First-principles data

Pr3Al3V2O12 [#230] was studied in r²SCAN (remark: 4f moments left out; the magnetic order is undecided), where its largest atomic magnetic moment equals 1.56 μ_B.
Within r²SCAN, Ca8Al3 [#1] (remark: the magnetic order is undecided) is found to have a largest atomic magnetic moment of 0.12 μ_B, a μ_0M_s of 0.01 T and a magnitude of the spin polarization at the Fermi level of 14 %.
AgIn2O4 [#227] was studied in r²SCAN, where its largest atomic magnetic moment equals 0.36 μ_B, its μ_0M_s equals 0.12 T, its magnitude of the spin polarization at the Fermi level equals 100 % and its ferromagnetic stabilization energy relative to the lowest competing magnetic order equals 43 meV per magnetic atom.
V3Ni4 [#139] was studied in r²SCAN (remark: the magnetic order is undecided), where its largest atomic magnetic moment equals 0.17 μ_B, its μ_0M_s equals 0.08 T, its magnitude of the spin polarization at the Fermi level equals 1 % and its ferromagnetic stabilization energy relative to the lowest competing magnetic order equals 1 meV per magnetic atom.
Within r²SCAN+rVV10, KLa3Eu2 [P-3m1] is found to have a largest atomic magnetic moment of 7.40 μ_B, a μ_0M_s of 0.00 T, a magnitude of the spin polarization at the Fermi level of 0.00 % and a ferromagnetic stabilization energy relative to the lowest competing magnetic order of -70 meV per magnetic atom.
Within r²SCAN, CuFe6Cr2Te6 [P-1] is found to have a largest atomic magnetic moment of 3.92 μ_B, a μ_0M_s of 0.92 T, a magnitude of the spin polarization at the Fermi level of 19 % and a ferromagnetic stabilization energy relative to the lowest competing magnetic order of 22 meV per magnetic atom.
Within r²SCAN, UPtGe [#160] (remark: the magnetic order is undecided) is found to have a largest atomic magnetic moment of 1.91 μ_B, a μ_0M_s of 0.35 T and a ferromagnetic stabilization energy relative to the lowest competing magnetic order of 4 meV per magnetic atom.
GaTiTe2 [P63/mmc] was studied in r²SCAN (remark: the magnetic order is undecided), where its largest atomic magnetic moment equals 0.97 μ_B, its μ_0M_s equals 0.12 T, its magnitude of the spin polarization at the Fermi level equals 91 % and its ferromagnetic stabilization energy relative to the lowest competing magnetic order equals 5 meV per magnetic atom.